Calculated properties

r2SCAN predicts that the H interstitial in Pd7Al3 (space group C2/m) has a single-atom hydrogen binding energy in the host of -0.04 eV, a relaxation volume Ω_rel of an interstitial hydrogen atom of 2.3 Å³ and a change in total magnetic moment of the cell on adding one H atom of 0.00 Bohr magnetons.